Computed values

AgAu₄Ni (No. 123), (1 0 1) facet, 11.1 Å film | DFT-HSE06 | DOS near EF (about ±0.2 eV) 0.370 states/eV per atom